Computed values

AgCuAl (space group P3m1), +6.75% shear strain between [1-100] and [11-20] by MS2 (remark: doubtful: the k-mesh, or the interpolation on it, may be too coarse) → electronic DOS in a window of about ±0.2 eV centered on the Fermi energy 0.288 states/eV per atom
orthorhombic Mo2 N3 Zr1 (space group #71) by WC → electronic DOS in a window of about ±0.2 eV centered on the Fermi energy 0.646 states/eV per atom
C1 O2 V2, atomically thin sheet by rSCAN → electronic DOS in a window of about ±0.2 eV centered on the Fermi energy 0.311 states/eV per atom
trigonal Al1 C1 Ga1 O1 (space group #156), +2.4% uniaxial strain along [0001] by LDA → electronic DOS in a window of about ±0.2 eV centered on the Fermi energy 0.089 states/eV per atom
TaTi3Si4 (space group Pmmm), +2.4% biaxial strain in the (100) plane, other dimensions held by LDA → electronic DOS in a window of about ±0.2 eV centered on the Fermi energy 0.601 states/eV per atom, E(ε) − E(0) 16.46 meV/atom, ⟨σ_∥⟩ (tension positive) 7.630 GPa
tetragonal In1 Pb4 Te5 (space group #139) by r2SCAN (remark: doubtful: the k-mesh, or the interpolation on it, may be too coarse) → electronic DOS in a window of about ±0.2 eV centered on the Fermi energy 0.147 states/eV per atom
tetragonal Ni1 Ru1 (space group #123) by PW91 → electronic DOS in a window of about ±0.2 eV centered on the Fermi energy 1.338 states/eV per atom, mean Fermi speed 3.763 10⁵ m/s
monoclinic O6 Ru1 Sr2 Zr1 (space group #12) by WC → electronic DOS in a window of about ±0.2 eV centered on the Fermi energy 0.270 states/eV per atom, near-E_F spin polarization -95.76 %, largest local spin magnetic moment μ_spin 1.322 μ_B
CaCu5-type LaNi5 (space group P6/mmm) by LAK → electronic DOS in a window of about ±0.2 eV centered on the Fermi energy 0.695 states/eV per atom, near-E_F spin polarization -55.34 %, largest local spin magnetic moment μ_spin 0.609 μ_B
zinc-blende GaBi by PBE → electronic DOS in a window of about ±0.2 eV centered on the Fermi energy 0.114 states/eV per atom, arithmetic mean of the Voigt and Reuss shear moduli 19.91 GPa, E_VRH 50.57 GPa, second-order elastic constant C11 54.78 GPa, second-order elastic constant C12 27.61 GPa, second-order elastic constant C44 25.72 GPa
tetragonal B2 C1 Lu1 Ni2 (space group #139) by PBE → electronic DOS in a window of about ±0.2 eV centered on the Fermi energy 0.488 states/eV per atom
orthorhombic Ge1 Pd2 Si1 (space group #31), +3% uniaxial strain along [010] by LDA → electronic DOS in a window of about ±0.2 eV centered on the Fermi energy 0.256 states/eV per atom
D03 Fe₃Al by MS2 → electronic DOS in a window of about ±0.2 eV centered on the Fermi energy 1.033 states/eV per atom, mean Fermi speed 2.691 10⁵ m/s, near-E_F spin polarization -55.73 %, largest local spin magnetic moment μ_spin 2.338 μ_B; vs expt.: ordered moment = 2.14 μB (ordered bcc, for Fe, Fe site with eight Fe neighbours)
AgCuPdSn (space group F-43m) by r2SCAN → electronic DOS in a window of about ±0.2 eV centered on the Fermi energy 0.297 states/eV per atom, mean Fermi speed 11.26 10⁵ m/s
hexagonal C1 Ta1 (space group #194) by r2SCAN+rVV10 → electronic DOS in a window of about ±0.2 eV centered on the Fermi energy 0.421 states/eV per atom
orthorhombic O3 Pb1 Pd2 (space group #65), at 12 GPa by PBEsol → electronic DOS in a window of about ±0.2 eV centered on the Fermi energy 0.673 states/eV per atom